compound  space group  case  method  remark  result
MgCu3O4  #8  -  GGA-PBE  -  enthalpy of formation -0.95 eV/atom
CuGeSSe  Pmn21  -  rev-vdW-DF2  -  D_calc 4.827 g/cm³; average nearest-neighbor distance ⟨d_NN⟩ 2.327 Å; a 3.821 Å; lattice parameter b 9.579 Å; lattice constant c 4.647 Å; average distance from the Cu site to its 3 nearest neighbors 2.236 Å
Sc2InAlN4  #47  at 15 GPa  HSE  -  calculated energy band gap 1.94 eV
Ru4Ge3C  #146  -  PET-OMat-S (machine-learned potential)  -  G_Hill 61.14 GPa; VRH-averaged elastic modulus E 163.8 GPa; c11 262.0 GPa; c12 118.7 GPa; c13 115.8 GPa; c33 315.6 GPa
Zn4GeSiO8  #82  +1% uniaxial strain along [110]  GGA-PBE  -  calculated energy band gap 2.22 eV
TaNbP2  #25  -  GGA-PBE  doubtful  average electron speed at the Fermi level 3.407 10⁵ m/s
alpha-SnO  -  +1.6% biaxial strain in the (001) plane, other dimensions held  PBE+D3(BJ)  -  average nearest-neighbor distance ⟨d_NN⟩ 2.260 Å; shortest O nearest-neighbour distance 2.260 Å; longest O bond length in the first coordination shell 2.260 Å
BaCaTi2O6  #123  -1.6% uniaxial strain along [110]  r²SCAN  -  volume per atom 12.0 A^3/atom
Ba2CdGeO5  #25  at 3 GPa  r²SCAN  -  density of electronic states g(E) within roughly 0.2 eV on either side of the Fermi level 0.149 states/eV per atom
Mn2NiPdSb2  R3m  -  PET-OMat-S (machine-learned potential)  -  G_Hill 41.13 GPa; VRH-averaged elastic modulus E 109.2 GPa; c11 160.8 GPa; c12 79.43 GPa; c13 75.13 GPa; c33 169.8 GPa
CaGa4O7  #15  -1% biaxial strain in the (001) plane  GGA-PBE  doubtful  m_h* (harmonic average over directions) 1.791 m_0
Ga4Al3As6Sb  #119  -  GGA-PBEsol  -  enthalpy of formation -0.30 eV/atom
Ba2BiVO6  #123  -  r²SCAN  -  calculated energy band gap 0.00 eV
IrCo5  #38  at 3 GPa  vdW-DF  -  magnetic moment 1.35 μB/atom
AlH2F  P4/mmm  -  PET-MAD-S 1.6 (machine-learned potential)  without LO-TO splitting  highest-frequency Γ mode without LO–TO splitting 1876 1/cm
ZrRuN2  #166  +2% biaxial strain in the (0001) plane, other dimensions held  GGA-PBE  -  average nearest-neighbor distance ⟨d_NN⟩ 2.233 Å; shortest N nearest-neighbour distance 2.212 Å; longest N bond length in the first coordination shell 2.297 Å
SnGe2Si3N8  #6  +2% uniaxial strain along [010]  PET-OMat-S (machine-learned potential)  -  volume per atom 12.3 A^3/atom
TaNb2N3  #71  -  GGA-PBEsol  -  density of electronic states g(E) within roughly 0.2 eV on either side of the Fermi level 0.448 states/eV per atom
SrSnO2  P4mm  -  DFT-LDA  doubtful: it relaxed to a cell whose proportions differ from the given one's by over 8%  m_h* (harmonic average over directions) 0.598 m_0; c11 115.7 GPa; c12 128.2 GPa; c13 56.59 GPa; c33 50.85 GPa; c44 37.14 GPa
Pb2GaVO6  #123  -  GGA-PBE  doubtful  density of electronic states g(E) within roughly 0.2 eV on either side of the Fermi level 0.045 states/eV per atom
Al5PAs4  Cm  -  r²SCAN  -  D_calc 3.457 g/cm³; average nearest-neighbor distance ⟨d_NN⟩ 2.424 Å; a 13.21 Å; lattice parameter b 3.986 Å; lattice constant c 9.758 Å; angle β between the conventional lattice vectors a and c 119.5 degrees
WMoCrN3  #155  -  SCAN  -  density of electronic states g(E) within roughly 0.4 eV on either side of the Fermi level 0.461 states/eV per atom; spin polarization near the Fermi level 50.29 %; maximum local spin moment 2.613 μB
KTlBr2  #164  -  r²SCAN  -  c13 13.94 GPa; c33 30.57 GPa; c44 11.75 GPa; polycrystalline Poisson's ratio ν (Hill average) 0.327; longitudinal acoustic velocity (polycrystalline average) 2.419 km/s; polycrystalline transverse sound velocity 1.225 km/s
PbTe2O5  P21/c  -  MACE-MPA-0 (machine-learned potential)  -  volume per atom 19.6 A^3/atom